{"formula": "gas-phase proton-transfer reaction ReCl5 + HCOOH → Re(HCOO)Cl4 + HCl", "xc": "ωB97X-D3(BJ)", "length of the reacting Re–Cl bond in the first reactant [angstrom]": 2.29, "Mayer's bond order for the reacting rhenium-chlorine bond in the first-listed reactant": 1.04, "first reactant's Hirshfeld charge on rhenium [e]": 0.46, "length of the reacting H–O bond in the second reactant [angstrom]": 0.97, "H-O Mayer BO (reacting bond, reactant 2)": 0.95}